* clean ruthenium (0001) versus OH-terminated amorphous SiO2 (4.1 OH/nm²), initial uptake of dicarbonyl(methylcyclopentadienyl)(nitrosyl)molybdenum with no inhibitor, precursor at 10 Pa: transition-state theory on optB88-vdW//r²SCAN+rVV10 (no better than guessing on published processes) (remark: r2SCAN+rVV10 missed its lab check on sticking probabilities; first steps on ideal surfaces, not a film's selectivity; one patch of a glass that a learned potential made; the limits are for a further step that takes 1 s or no time; the slab has a lower form; this approach missed its lab check on selectivity; uptake on Ru(0001) may be too high) log10 uptake-rate ratio, Ru(0001) over SiO2, at 150 °C (lower bound) 0.0, upper end of the range of log10(rate on Ru(0001) / rate on SiO2) for uptake at 150 °C 11.1